Task: estimate the HSE06 on r2SCAN+rVV10 geometries result for γ-polytype InSe (R3m) where As occupies 3.12% of the Se sites, dopant density 5.3 × 10²⁰ cm⁻³ (no SOC, bulk layered, periodic neutral dopants at the undoped r2SCAN+rVV10 lattice constants, 3m site beside 3 In, lower half of the layer in z) (remark: not checked against measurements; another form is close in energy, and other methods may prefer it).
Answer: hole–dopant scattering potential (rms matrix element × cell volume) for states 0.52 Å⁻¹ apart and 0.36 eV from the band edge 280 eV Å³

Q: What does DFT (r2SCAN) give for aluminum-doped 4H-SiC (P6_3mc) with [Al_C] = 3.8×10²⁰ cm⁻³ (0.781% of that sublattice) (ordered array of neutral impurities on quasi-cubic (k) sites, 4 nearest-neighbor Si, pure host's r2SCAN lattice, local symmetry 3m, spin-orbit coupling neglected) (remark: not checked against measurements; another form is close in energy, and other methods may prefer it)?
A: The hole–dopant scattering potential (rms matrix element × cell volume) for states 0.31 Å⁻¹ apart and 0.06 eV from the band edge is 70 eV Å³.

Task: estimate the DFT (r2SCAN) result for P-4m2 Si₃Ge with 1.9×10²⁰ In atoms/cm³ occupying 0.521% of the Si positions (long-range-ordered alloy, q = 0 dopant with periodic images, nearest neighbors 2 Si and 2 Ge, r2SCAN lattice of the undoped host, site point group mm2, no SOC) (remark: not checked against measurements; another form is close in energy, and other methods may prefer it).
Answer: hole–dopant scattering potential (rms matrix element × cell volume) for states 0.40 Å⁻¹ apart and 0.08 eV from the band edge 340 eV Å³

Task: estimate the DFT (r2SCAN) result for 3C-SiC (space group F-43m) with 1.56% of the C atoms replaced by Zn (7.6×10²⁰ cm⁻³) (periodic dopants in the neutral charge state, lattice vectors of the r2SCAN-relaxed undoped host, spin-orbit effects omitted) (remark: not checked against measurements).
Answer: hole–dopant scattering potential (rms matrix element × cell volume) for states 0.62 Å⁻¹ apart and 0.14 eV from the band edge 23 eV Å³

Q: What does TASK on r2SCAN+rVV10 geometries give for HfS₂ (P-3m1) with 5.56% of the S sites occupied by N (1.7×10²¹ cm⁻³) (ordered uncharged dopants in a bulk layered crystal, r2SCAN+rVV10-optimized lattice of the undoped material, spin-orbit effects ignored) (remark: not checked against measurements)?
A: The hole–dopant scattering potential (rms matrix element × cell volume) for states 0.76 Å⁻¹ apart and 0.24 eV from the band edge is 24 eV Å³.

Q: What does HSE06 on r2SCAN geometries give for Ge-doped GaP (F-43m, 7.7×10²⁰ cm⁻³, 3.12% of P sites substituted) (periodic dopants in the neutral charge state, lattice vectors of the r2SCAN-relaxed undoped host, spin-orbit effects omitted) (remark: not checked against measurements)?
A: The hole–dopant scattering potential (rms matrix element × cell volume) for states 0.58 Å⁻¹ apart and 0.27 eV from the band edge is 120 eV Å³.

Task: estimate the DFT (r2SCAN) result for P-doped ZnTe (F-43m, 5.6×10²⁰ cm⁻³, 3.12% of Te sites substituted) (periodic doping, neutral charge state, lattice vectors held at pristine r2SCAN+rVV10 values, SOC off) (remark: not checked against measurements).
Answer: hole–dopant scattering potential (rms matrix element × cell volume) for states 0.52 Å⁻¹ apart and 0.21 eV from the band edge 31 eV Å³

Q: What does DFT (r2SCAN) give for AlAs (F-43m) with Mg on 6.25% of the Al sites (1.4×10²¹ cm⁻³) (periodic array of neutral dopants, at the undoped r2SCAN lattice, no spin-orbit coupling) (remark: not checked against measurements)?
A: The hole–dopant scattering potential (rms matrix element × cell volume) for states 0.78 Å⁻¹ apart and 0.18 eV from the band edge is 68 eV Å³.

Q: What does LAK on r2SCAN geometries give for Be-doped InSb (F-43m, 4.5×10²⁰ cm⁻³, 3.12% of In sites substituted) (periodic doping, neutral charge state, lattice vectors held at pristine r2SCAN+rVV10 values, SOC off) (remark: not checked against measurements)?
A: The hole–dopant scattering potential (rms matrix element × cell volume) for states 0.48 Å⁻¹ apart and 0.25 eV from the band edge is 43 eV Å³.

Q: What does HSE06 on r2SCAN geometries give for BAs (F-43m) with 6.25% of the As atoms replaced by Ge (2.3×10²¹ cm⁻³) (periodic dopants in the neutral charge state, lattice vectors of the r2SCAN-relaxed undoped host, spin-orbit effects omitted) (remark: not checked against measurements)?
A: The hole–dopant scattering potential (rms matrix element × cell volume) for states 0.93 Å⁻¹ apart and 0.52 eV from the band edge is 83 eV Å³.

Q: What does TASK on r2SCAN geometries give for Sb-doped CdTe (F-43m, 9.0×10²⁰ cm⁻³, 6.25% of Te sites substituted) (periodic doping, neutral charge state, lattice vectors held at pristine r2SCAN+rVV10 values, SOC off) (remark: not checked against measurements)?
A: The hole–dopant scattering potential (rms matrix element × cell volume) for states 0.68 Å⁻¹ apart and 0.19 eV from the band edge is 190 eV Å³.

Q: What does TASK on r2SCAN geometries give for P-4m2 GaAlAs₂ with 6.8×10²⁰ Si atoms/cm³ occupying 3.12% of the As positions (non-SOC calculation, ordered alloy host at its undoped r2SCAN lattice constants, periodic neutral impurity array) (remark: not checked against measurements)?
A: The hole–dopant scattering potential (rms matrix element × cell volume) for states 0.55 Å⁻¹ apart and 0.21 eV from the band edge is 11 eV Å³.

Q: What does TASK on r2SCAN geometries give for GaP (F-43m) with Ge on 6.25% of the P sites (1.5×10²¹ cm⁻³) (periodic array of neutral dopants, at the undoped r2SCAN lattice, no spin-orbit coupling) (remark: not checked against measurements)?
A: The hole–dopant scattering potential (rms matrix element × cell volume) for states 0.81 Å⁻¹ apart and 0.29 eV from the band edge is 160 eV Å³.

Task: estimate the LAK on r2SCAN geometries result for C-doped GaP (F-43m, 7.7×10²⁰ cm⁻³, 3.12% of P sites substituted) (periodic dopants in the neutral charge state, lattice vectors of the r2SCAN-relaxed undoped host, spin-orbit effects omitted) (remark: not checked against measurements).
Answer: hole–dopant scattering potential (rms matrix element × cell volume) for states 0.58 Å⁻¹ apart and 0.27 eV from the band edge 30 eV Å³

Task: estimate the TASK on r2SCAN geometries result for Fd-3m Si with [Zn_Si] = 1.5×10²¹ cm⁻³ (3.12% of lattice sites) (periodic dopants in the neutral charge state, lattice vectors of the r2SCAN-relaxed undoped host, spin-orbit effects omitted) (remark: not checked against measurements).
Answer: hole–dopant scattering potential (rms matrix element × cell volume) for states 0.82 Å⁻¹ apart and 0.32 eV from the band edge 200 eV Å³

Q: What does TASK on r2SCAN geometries give for Mg-doped GaP (F-43m, 3.9×10²⁰ cm⁻³, 1.56% of Ga sites substituted) (periodic dopants in the neutral charge state, lattice vectors of the r2SCAN-relaxed undoped host, spin-orbit effects omitted) (remark: not checked against measurements)?
A: The hole–dopant scattering potential (rms matrix element × cell volume) for states 0.50 Å⁻¹ apart and 0.20 eV from the band edge is 31 eV Å³.